Q: What does rev-vdW-DF2 give for Ge1 Se1 Sn1 Te1 [Pmc2₁, no. 26] (remark: doubtful)?
A: The average electron effective mass is 0.18 m₀.

Q: What does DFT-LDA give for Ge2 Se1 Sn2 Te3 [Cm, no. 8] (remark: doubtful: the gap is so narrow that the bands may be inverted)?
A: The average electron effective mass is 0.20 m₀.

Task: estimate the PBE+D3(BJ) result for a nanosheet of C1 O2 Ti2 [I4̄m2, no. 119] (2 layers).
Answer: average electron effective mass 0.48 m₀

Task: estimate the PBE+D3(BJ) result for Ga1 Se1 [P6̄m2, no. 187].
Answer: average electron effective mass 0.11 m₀
In the lab, Ga1 Se1 (phase not stated) shows an electron mass of 0.3 m_e (along c, direct-gap conduction band minimum).

Q: What does DFT (PBE) give for Bi2 Sb2 Se3 Te3 [Cm, no. 8]?
A: The average electron effective mass is 0.13 m₀.

Task: estimate the LDA+U result for NiHfO3 [R-3] (remark: doubtful).
Answer: average electron effective mass 1.89 m₀

Task: estimate the DFT (PBE) result for Pb6 S1 Se5 [C2/m, no. 12] (remark: doubtful).
Answer: average electron effective mass 0.14 m₀

Task: estimate the SCAN result for As4 Cd1 Ge2 Mg1 [I4̄, no. 82].
Answer: average electron effective mass 0.05 m₀

Task: estimate the r2SCAN meta-GGA result for a nanosheet of 3R-MoSe₂ (4 layers).
Answer: average electron effective mass 0.65 m₀

Q: What does PBEsol+D3 give for Ga5P2As3 [Imm2]?
A: The average electron effective mass is 0.06 m₀.

Q: What does DFT (PBE) give for Cl6 Hf1 K1 Rb1 [F4̄3m, no. 216] (remark: doubtful)?
A: The average electron effective mass is 1.88 m₀.

Q: What does DFT-LDA give for a nanosheet of brucite MgH₂O₂ (2 layers) (remark: doubtful)?
A: The average electron effective mass is 0.47 m₀.

Task: estimate the GLLB-SC result for As1 S3 Sb1 [Pmn2₁, no. 31].
Answer: average electron effective mass 0.55 m₀

Task: estimate the DFT (PBEsol) result for Al1 B5 Ga1 In1 N8 [Pm, no. 6].
Answer: average electron effective mass 0.76 m₀

Q: What does r2SCAN meta-GGA give for Cd1 Ge1 Mg1 O6 Sn1 [R3, no. 146]?
A: The average electron effective mass is 0.26 m₀.

Q: What does DFT (PBE) give for C2 Si1 Ti1 [P6₃mc, no. 186]?
A: The average electron effective mass is 0.70 m₀.

Task: estimate the DFT (PBEsol) result for Mg3ZnF8 [Immm].
Answer: average electron effective mass 0.52 m₀

Task: estimate the r²SCAN+D3(BJ) result for a nanosheet of Hf1 S1 Se1 [C2/m, no. 12] (3 layers).
Answer: average electron effective mass 0.49 m₀

Task: estimate the GLLB-SC result for a nanosheet of S1 Se3 W2 [P2/m, no. 10] (1 layer).
Answer: average electron effective mass 0.40 m₀

Task: estimate the DFT (PBE) result for Ag2 Bi2 Cs1 K3 [Pm, no. 6].
Answer: average electron effective mass 0.17 m₀

Q: What does r2SCAN meta-GGA give for Mg2Ti3SnO10 [Cm] (remark: doubtful)?
A: The average electron effective mass is 2.76 m₀.

Task: estimate the PBE+D3 result for Al5 As4 P1 [R3m, no. 160].
Answer: average electron effective mass 0.39 m₀

Task: estimate the DFT (PBEsol) result for Hf3 N6 O1 S2 Zr3 [Cm, no. 8].
Answer: average electron effective mass 0.56 m₀

Task: estimate the r2SCAN meta-GGA result for Pt2 S2 Se4 Sn1 [C2, no. 5] (remark: doubtful).
Answer: average electron effective mass 0.68 m₀

Q: What does DFT (PBE) give for Hf1 O12 Pb4 Sn1 Zr2 [I4mm, no. 107]?
A: The average electron effective mass is 0.34 m₀.

Q: What does DFT-LDA give for Cl2 Cs2 F4 Si1 [I4/mmm, no. 139]?
A: The average electron effective mass is 0.48 m₀.

Q: What does r²SCAN+rVV10 give for a nanosheet of S2 Si1 [P2₁/c, no. 14] (2 layers) (remark: doubtful)?
A: The average electron effective mass is 0.92 m₀.

Task: estimate the LAK result for Ba1 H3 N1 Se6 Sr1 [P6̄2c, no. 190] (remark: doubtful: the gap is so narrow that the bands may be inverted).
Answer: average electron effective mass 0.48 m₀

Task: estimate the r2SCAN meta-GGA result for C2 Li1 Na3 O6 [Cm, no. 8] (remark: doubtful: the cell isn't fully relaxed).
Answer: average electron effective mass 0.67 m₀

Q: What does DFT-LDA give for a nanosheet of B1 N1 [Fmm2, no. 42] (1 layer)?
A: The average electron effective mass is 0.93 m₀.

Task: estimate the DFT (PBEsol) result for Cd1 Mg1 O5 Zn3 [Cm, no. 8].
Answer: average electron effective mass 0.14 m₀

Task: estimate the r²SCAN+D3(BJ) result for a nanosheet of In1 Te1 [R3m, no. 160] (1 layer).
Answer: average electron effective mass 0.34 m₀